First-principles data

Sr2CuTeO6 in I4/m; HSE; E_f: -1.9 eV/atom
O6 Sb1 Sc1 Zn2 in R3; r²SCAN; E_f: -2.1 eV/atom
CuAuInAlTe4 in I-4; HSE06+D3; E_f: -0.3 eV/atom
Co2 Ga1 Ge1 in Fm3̄m; r²SCAN; E_f: -0.1 eV/atom
Ce2 La2 O7 in Fd3̄m; HSE; E_f: -3.5 eV/atom
Cd3 Li3 Sn1 in R3̄m; r²SCAN; E_f: -0.3 eV/atom
ordered Sb₂Te₀.₇₅S₂.₂₅ in P1̄; HSE06+D3; E_f: -0.2 eV/atom
O6 Pb4 Ti1 in Cc; r²SCAN; E_f: -1.7 eV/atom
Ag3 Sn1 Te3 in R3̄; r²SCAN; E_f: -0.1 eV/atom
Gd1 Pt1 Zn2 in Cmcm; r²SCAN; E_f: -0.8 eV/atom
C₃H₃O₃N₇ in P1̄; r2SCAN+rVV10; E_f: 0.0 eV/atom
Ba1 O6 Os1 Rb2 in R3̄; r²SCAN; E_f: -1.8 eV/atom